Simulation summary

[MACE-MPA-0 (machine-learned potential)] trigonal Hf2GeO6 (P-3m1): minimum optical phonon frequency ω_min at the Γ point (imaginary modes negative) = -89.50 cm-1
[GGA-PBEsol] hexagonal-diamond Ge (P63/mmc), +1.2% biaxial strain in the (0001) plane: minimum optical phonon frequency ω_min at the Γ point (imaginary modes negative) = 50.73 cm-1